Calculated properties

Within MGGAC, VFeNi4 (Cmmm) (remark: doubtful) is found to have an average DOS within approximately ±0.4 eV of the Fermi level of 0.838 states/eV per atom, a spin polarization near the Fermi level of -1.92 % and a largest single-site spin moment (m_max) of 2.691 μ_B.
Ag2BiAsSe4 (Imma) was studied in DFT (LDA), where its average DOS within approximately ±0.4 eV of the Fermi level equals 0.163 states/eV per atom.
Within DFT-PBEsol, Mg7CuO8 (P4/mmm) is found to have an average DOS within approximately ±0.4 eV of the Fermi level of 0.123 states/eV per atom, a spin polarization near the Fermi level of -18.22 %, a Hill shear modulus of 112.7 GPa, a Young's modulus E in the Hill approximation of 274.7 GPa, a c11 of 285.7 GPa and a c12 of 95.15 GPa.
Fe2Ni5Pd5 (Pmm2) (Pmm2 site ordering, fraction of unlike pairs = 38%) was studied in BEEF-vdW, where its average DOS within approximately ±0.4 eV of the Fermi level equals 1.008 states/eV per atom, its spin polarization near the Fermi level equals -63.55 % and its largest single-site spin moment (m_max) equals 3.135 μ_B.
HgInGa4Se8 (P-42m) ((001)-plane biaxial strain: +1%) was studied in OFR2, where its average DOS within approximately ±0.4 eV of the Fermi level equals 0.263 states/eV per atom.
Ti4MoWSe2Te10 (Cm) was studied in r²SCAN+rVV10, where its average DOS within approximately ±0.4 eV of the Fermi level equals 0.696 states/eV per atom.
Within DFT-r2SCAN, Sc2PdPt (P4/mmm) is found to have an average DOS within approximately ±0.4 eV of the Fermi level of 0.579 states/eV per atom.
Within DFT-r2SCAN, Ag9InSn2 (P-6m2) ((0001) biaxial strain, ε∥ = +3%, ε⊥ = 0) is found to have an average DOS within approximately ±0.4 eV of the Fermi level of 0.306 states/eV per atom and an average in-plane stress (tensile positive) of 4.498 GPa.
Within HSE12s, Rh7Ni5 (Pmm2) is found to have an average DOS within approximately ±0.4 eV of the Fermi level of 0.476 states/eV per atom, a spin polarization near the Fermi level of -5.92 % and a largest single-site spin moment (m_max) of 1.501 μ_B.
CaGaP2O8 (C2/m) (keeping the BaGaP2O8 lattice) was studied in DFT-r2SCAN, where its average DOS within approximately ±0.4 eV of the Fermi level equals 0.674 states/eV per atom.
Within MGGAC, Mg2ZrTaN4 (Imma) (Imma site ordering, fraction of unlike pairs = 46%) is found to have an average DOS within approximately ±0.4 eV of the Fermi level of 0.208 states/eV per atom.
Within DFT-PBEsol, NbVReMoB4 (Amm2) (+1% biaxial strain in the (100) plane) is found to have an average DOS within approximately ±0.4 eV of the Fermi level of 0.448 states/eV per atom, an E_strained − E_unstrained of 3.776 meV/atom and an average in-plane stress (tensile positive) of 5.925 GPa.
Within DFT-r2SCAN, Nb2TaVSi4Sb4 (I4mm) (keeping the Nb2TaVGe4Sb4 lattice) is found to have an average DOS within approximately ±0.4 eV of the Fermi level of 0.252 states/eV per atom.
PdNi6Ag3Sn2 (P-3m1) (keeping the PdNi6Cu3Sn2 lattice) was studied in DFT-r2SCAN, where its average DOS within approximately ±0.4 eV of the Fermi level equals 0.618 states/eV per atom.
Within SOGGA, FePt2B (Pnma) (on the lattice of FeCo2B) is found to have an average DOS within approximately ±0.4 eV of the Fermi level of 0.724 states/eV per atom, a spin polarization near the Fermi level of -16.38 % and a largest single-site spin moment (m_max) of 1.232 μ_B.
Within DFT (LDA), CoPd2RuGe8 (C2) is found to have an average DOS within approximately ±0.4 eV of the Fermi level of 0.376 states/eV per atom.
GeSn8C3 (P3m1) was studied in DFT-HSE06, where its average DOS within approximately ±0.4 eV of the Fermi level equals 0.345 states/eV per atom.
TiAg6Al5 (Cmmm) ((001)-plane biaxial strain: +1.5%) was studied in MS2, where its average DOS within approximately ±0.4 eV of the Fermi level equals 0.424 states/eV per atom.
Within optB86b-vdW, Ta4WCr3N4 (Amm2) is found to have an average DOS within approximately ±0.4 eV of the Fermi level of 0.343 states/eV per atom.
Within DFT-r2SCAN, HfRh (Pmma) (on the lattice of NbRh) is found to have an average DOS within approximately ±0.4 eV of the Fermi level of 0.633 states/eV per atom.
Within DFT-HSE06, Li2TaO3 (C2/m) (Immm order) is found to have an average DOS within approximately ±0.4 eV of the Fermi level of 0.133 states/eV per atom.
Within DFT-HSE06, Ti2NbCo6Ni3 (R3m) (+0.5% biaxial strain in the (11-20) plane) (remark: doubtful: the average over energy may be far from the value at the Fermi level itself, and can even change the other way) is found to have an average DOS within approximately ±0.4 eV of the Fermi level of 0.482 states/eV per atom.
Within MS1, Ba4TiRu3O12 (R-3m) (remark: doubtful: the average over energy may be far from the value at the Fermi level itself, and can even change the other way) is found to have an average DOS within approximately ±0.4 eV of the Fermi level of 0.299 states/eV per atom and a spin polarization near the Fermi level of -43.04 %.
Within DFT-r2SCAN, URh2Si2 (Fmmm) ((110)-plane biaxial strain: +1.5%) is found to have an average DOS within approximately ±0.4 eV of the Fermi level of 0.580 states/eV per atom and a largest single-site spin moment (m_max) of 2.287 μ_B. In the lab, unstrained URh2Si2 (ThCr2Si2 type, I4/mmm) shows an ordered moment of 2 μB (for U).